Q: What does HSE06 on r2SCAN geometries give for a Ga atom (bonded to 4 O; 3.76 Å from the defect) at interstitial H (charge -1; as H on metal; nearest metals Zn at 1.8 Å, In at 1.9 Å, In at 2.8 Å, Ga at 2.8 Å and In at 3.1 Å) in InGaZnO4 (amorphous, low density, 5.24 g/cm³) (remark: such values missed their lab check; a learned potential made the glass; usually not the lowest form at this charge)?
A: The gallium-71 quadrupolar coupling C_Q is -15.7 MHz.